{"compound": "lithium aluminum disulfide", "space_group": "R3m, #160", "method": "DFT (PBEsol)", "average electron effective mass [mₑ]": 0.38}
{"compound": "anti-K2NiF4-type Bi2Ca4O", "system": "[100] axis strained by +1.5%, remaining dimensions unchanged", "method": "r2SCAN meta-GGA", "average electron effective mass [mₑ]": 0.25}
{"compound": "barium zinc tungstate", "space_group": "Fm-3m, #225", "system": "at the lattice parameters of Sr2ZnWO6", "method": "DFT (PBEsol)", "average electron effective mass [mₑ]": 1.44}
{"compound": "ZrHfMg2N4", "space_group": "P2/m, #10", "system": "under biaxial strain of +1% in the (001) plane", "method": "MGGAC", "remark": "doubtful", "average electron effective mass [mₑ]": 0.39}
{"compound": "BiHgBaK", "space_group": "F-43m, #216", "method": "TPSS", "average electron effective mass [mₑ]": 0.18}
{"compound": "CuLiSe", "space_group": "P63/mmc, #194", "method": "DFT-LDA", "average electron effective mass [mₑ]": 0.13}
{"compound": "CdAu2GeS3Se", "space_group": "Cm, #8", "method": "PBEsol+D3(BJ)", "average electron effective mass [mₑ]": 0.30}
{"compound": "Zn3HgSSe3", "space_group": "Cm, #8", "system": "under biaxial strain of -1.2% in the (001) plane", "method": "r2SCAN meta-GGA", "average electron effective mass [mₑ]": 0.11}
{"compound": "Hg2Cd2MgS5", "space_group": "R3m, #160", "method": "DFT (PBEsol)", "average electron effective mass [mₑ]": 0.07}
{"compound": "SnSc2CdO6", "space_group": "R3, #146", "method": "DFT-LDA", "average electron effective mass [mₑ]": 0.41}
{"compound": "silicon carbide", "space_group": "P3m1, #156", "method": "DFT-LDA", "average electron effective mass [mₑ]": 0.35, "observed": "SiC (phase not stated): electron mass 0.6 m_e"}
{"compound": "CBrN", "space_group": "Pmmn, #59", "method": "r2SCAN+D3(BJ)", "average electron effective mass [mₑ]": 0.73}